First-principles data

Q: What does MACE-MPA-0 (machine-learned potential) give for a sheet of GeSb2Se4 (space group R3m) (1 layer) (remark: doubtful: it includes the strain energy of another functional's geometry)?
A: The formation energy per atom is -0.2 eV/atom.

Q: What does PBEsol give for Ti2Ta2NbVSi12 (space group C2)?
A: The formation energy per atom is -0.6 eV/atom.

Q: What does r²SCAN give for YRe₂SiC (space group Cmcm)?
A: The formation energy per atom is -0.6 eV/atom.

Task: estimate the LDA result for MoAl₅ (space group P6₃22) (remark: doubtful: it includes the strain energy of another functional's geometry).
Answer: formation energy per atom -0.2 eV/atom

Q: What does MS2 give for Ge5Si7 (space group R3) (remark: doubtful: it includes the strain energy of another functional's geometry)?
A: The formation energy per atom is 0.0 eV/atom.

Q: What does PBE+D3(BJ) give for an isolated sheet of SnPtS₄ (space group C2/m) (1-layer slab)?
A: The formation energy per atom is -0.4 eV/atom.

Q: What does PET-OMAD-S (machine-learned potential) give for HfZrSe₆ (space group Pm) (remark: doubtful: it includes the strain energy of another functional's geometry)?
A: The formation energy per atom is -1.1 eV/atom.

Q: What does AM05 give for Ni₅PtSi₃ (space group Amm2) (remark: doubtful: it relaxed to a cell whose proportions differ from the given one's by over 8%)?
A: The formation energy per atom is -0.6 eV/atom.

Task: estimate the PBEsol result for Mo5As4 (space group I4/m).
Answer: formation energy per atom -0.3 eV/atom

Task: estimate the PET-OMAD-S (machine-learned potential) result for Sn₂S₃Te (space group Pmc2₁) (remark: doubtful: it includes the strain energy of another functional's geometry).
Answer: formation energy per atom -0.3 eV/atom

Q: What does PBEsol+D3 give for MgZnSi2N4 (space group Pc) (remark: doubtful: it includes the strain energy of another functional's geometry)?
A: The formation energy per atom is -1.1 eV/atom.

Q: What does SevenNet-l3i5 (machine-learned potential) give for BaSrHfZrO₆ (space group P2/m)?
A: The formation energy per atom is -3.3 eV/atom.

Task: estimate the PBE result for Mn₂Co₃Ni₃ (space group P4̄m2).
Answer: formation energy per atom 0.0 eV/atom

Q: What does WC give for SnSi2CGe2 (space group I-4m2) (remark: doubtful: it includes the strain energy of another functional's geometry)?
A: The formation energy per atom is 0.4 eV/atom.

Q: What does PBE give for NaBiSO (space group I41md)?
A: The formation energy per atom is -0.9 eV/atom.

Q: What does PBE give for In₃Ga₂P₃As₂ (space group Cm)?
A: The formation energy per atom is -0.3 eV/atom.